First-principles data

* a 2-atom W cluster on Si(100)-(2×1), with one OH and one H on each dimer, and every OH on the same side of the row, lowest form found, including any reaction with the surface: PBEsol (remark: the same calculation in r2SCAN+rVV10 missed its lab check; an atom lies within the surface; the lowest form lies wholly beneath the top layer; it reacts with the surface, and a lower structure may well be missing) ΔE per atom relative to bulk metal 2.53 eV, average energy per atom needed to remove all atoms of the cluster from the surface to vacuum as free atoms 6.61 eV
* adsorbed Re3 cluster on an α-cristobalite SiO2(101) slab with areal densities of 2.4 nm⁻² for OSi(CH3)3 and 2.4 nm⁻² for OH, lowest-energy geometry found, no chemical reaction with the support: r2SCAN+rVV10 (remark: this method missed its lab check; may include a change of the surface itself; an atom lies within the surface; rests on an intact structure that is metastable against reacting with the surface) ΔE per atom relative to bulk metal 5.02 eV, average energy per atom needed to remove all atoms of the cluster from the surface to vacuum as free atoms 2.94 eV
* Ti_2 on bare Ge(100)-p(2×2) with tilted (buckled) dimers, lowest-energy structure found, surface reactions included: r2SCAN+rVV10 (remark: this method missed its lab check; it reacts with the surface, and a lower structure may well be missing) ΔE per atom relative to bulk metal -0.06 eV, average energy per atom needed to remove all atoms of the cluster from the surface to vacuum as free atoms 4.93 eV
* Ta_4 on a bare (110)-oriented rutile TiO2 substrate, lowest-energy geometry found, no chemical reaction with the support: PBEsol (remark: the same calculation in r2SCAN+rVV10 missed its lab check; rests on an intact structure that is metastable against reacting with the surface; depends on the slab's thickness) ΔE per atom relative to bulk metal 1.54 eV, average energy per atom needed to remove all atoms of the cluster from the surface to vacuum as free atoms 7.39 eV, splitting energy into 2-atom + 2-atom adsorbed clusters 1.24 eV